Task: estimate the r2SCAN with HSE06 band edges result for Si on Sb's site in wurtzite-derived Mg2SbN3 [Cmc21].
Answer: N_unpaired (q = +2) 1, N_unpaired (q = +1) 0.00, N_unpaired (q = 0) 1 and N_unpaired (q = -1) 0.00

Q: What does r2SCAN+rVV10 with HSE06 band edges give for a Fe-for-Ge substitution in Cs2RbGe2Br7 [C2/m]?
A: The N_unpaired (q = 0) is 4.